Simulation summary

Within MACE-MPA-0 (machine-learned potential), Ba2HfPbO6 [P4/mmm, tetragonal] is found to have a modulus of rigidity (Hill average) of 71.14 GPa, a Young's modulus E in the Hill approximation of 179.8 GPa, a Poisson's ratio (Hill) of 0.264, a longitudinal sound speed in the polycrystalline material of 5.248 km s⁻¹, a S-wave velocity of the polycrystalline material of 2.972 km s⁻¹ and a θD^el of 393.9 K.
Within MACE-MPA-0+D3(BJ) (machine-learned potential), ScInO3 [R3c, rhombohedral] is found to have a modulus of rigidity (Hill average) of 73.28 GPa, a Young's modulus E in the Hill approximation of 192.2 GPa, a c11 of 283.4 GPa, a c12 of 141.7 GPa, a c13 of 110.9 GPa and a c33 of 242.9 GPa.
When CaWO4 (I41/a) is measured, the Young's modulus is 96 GPa. When CaWO4 (tetragonal, I41/a) is measured, the shear modulus is 37.41 GPa (293 K, Hill average of measured adiabatic single-crystal elastic constants). CaWO4 (calcium wolframate) [I41/amd, tetragonal] was studied in r2SCAN, where its modulus of rigidity (Hill average) equals 29.46 GPa, its Young's modulus E in the Hill approximation equals 78.81 GPa, its c11 equals 156.7 GPa, its c12 equals 35.08 GPa and its c13 equals 47.42 GPa.
Within PET-OMat-S (machine-learned potential), MnCoPtNi [Pmmm, orthorhombic] is found to have a modulus of rigidity (Hill average) of 96.57 GPa and a Young's modulus E in the Hill approximation of 227.9 GPa.
W3MoGe2Si6 [C2/m] was studied in PET-OMat-S (machine-learned potential), where its modulus of rigidity (Hill average) equals 148.7 GPa, its Young's modulus E in the Hill approximation equals 357.6 GPa, its Poisson's ratio (Hill) equals 0.202, its longitudinal sound speed in the polycrystalline material equals 6.492 km s⁻¹, its S-wave velocity of the polycrystalline material equals 3.967 km s⁻¹ and its θD^el equals 540.1 K.
Within PBEsol, CuAgCl2 [P4/mmm, tetragonal] is found to have a modulus of rigidity (Hill average) of 8.09 GPa, a Young's modulus E in the Hill approximation of 23.27 GPa, a c11 of 73.64 GPa, a c12 of 62.24 GPa, a c13 of 55.06 GPa and a c33 of 81.31 GPa.
As measured, As2Se3 (amorphous) has a shear modulus of 7 GPa and a Poisson's ratio of 0.294 (298 K). As measured, As2Se3 (amorphous, glass) has a Young's modulus of 18.3 GPa. Within r2SCAN+D4, As2Se3 (diarsenic triselenide) [C2/m, monoclinic] is found to have a modulus of rigidity (Hill average) of 19.68 GPa, a Young's modulus E in the Hill approximation of 47.41 GPa and a Poisson's ratio (Hill) of 0.205.
Mn2SeTe [P3m1, trigonal] was studied in PET-OMat-S (machine-learned potential) (remark: not the ground state), where its modulus of rigidity (Hill average) equals 11.52 GPa, its Young's modulus E in the Hill approximation equals 31.17 GPa, its c11 equals 49.97 GPa, its c12 equals 28.02 GPa, its c13 equals 26.34 GPa and its c33 equals 57.56 GPa.